Mn3C2 [R-3c], (0001)-oriented surface, 4.4 Å slab
functional: DFT (PBEsol)
density of states N(E) averaged over approximately EF ± 0.2 eV: 0.622 states/eV per atom
spin polarization P close to the Fermi level: -16.64 %
highest spin moment of any atom: 2.208 μB

HfNb2Se6 [C2/m], 2D form, thickness 1 layer
functional: rev-vdW-DF2
density of states N(E) averaged over approximately EF ± 0.2 eV: 0.607 states/eV per atom

Co4Zn [I4/m], (100)-oriented surface, 8.3 Å slab
functional: DFT (PBEsol)
density of states N(E) averaged over approximately EF ± 0.2 eV: 1.100 states/eV per atom
spin polarization P close to the Fermi level: -70.65 %
highest spin moment of any atom: 1.879 μB

Zr2CoSi2 [C2/m], (010)-oriented surface, 3.8 Å slab
functional: HSE06 hybrid DFT
density of states N(E) averaged over approximately EF ± 0.2 eV: 0.601 states/eV per atom